When ordered HgGa2Ge0.5Si0.5P4 (P-42m) is calculated with DFT-HSE06, the magnetic moment is 0.00 μB/atom.
When CaMn2O3 (P-3m1) is calculated with r²SCAN+U, the magnetic moment is 0.00 μB/atom.
We ran DFT-r2SCAN on CsCdBr2Cl (P4/mmm) and found that its magnetic moment is 0.00 μB/atom.
We ran r²SCAN+rVV10 on ordered SbBr2.5Cl0.5 (P1) and found that its magnetic moment is 0.00 μB/atom.
When ScSbSe3 (Pnma) is calculated with r²SCAN+rVV10, the magnetic moment is 0.00 μB/atom.
We ran DFT-HSE06 on SiS2 (I-4) and found that its magnetic moment is 0.00 μB/atom.
When ZnPt3O7 (P2/m) is calculated with r²SCAN+U, the magnetic moment is 0.00 μB/atom.
When CuHg2InS4 (I-42m) is calculated with DFT-HSE06, the magnetic moment is 0.00 μB/atom.